Computed values

[PET-OMat-S (machine-learned potential)] CoPt2Cu (space group P4/mmm): V/N = 13.7 A^3/atom
[DFT (PBEsol)] TaVCo2 (space group P2_1/m): V/N = 12.8 A^3/atom
[DFT (PBEsol)] MoSi3C4 (space group Pmm2), Pm ordering: V/N = 11.0 A^3/atom
[DFT (PBEsol)] K2ZnCdAs2 (space group P-4m2): V/N = 25.4 A^3/atom
[r2SCAN meta-GGA] Zr3MnAl3Si2 (space group P-62m): V/N = 16.6 A^3/atom
[r2SCAN+rVV10] MoSiO2 (space group P3m1), at p = 4 GPa: V/N = 11.1 A^3/atom
[r2SCAN meta-GGA] Co2Pt2Ni3 (space group R-3m), -1.2% uniaxial deformation along [1-100]: V/N = 12.3 A^3/atom
[HSE06 hybrid DFT] NbTe (space group P63/mmc): V/N = 21.0 A^3/atom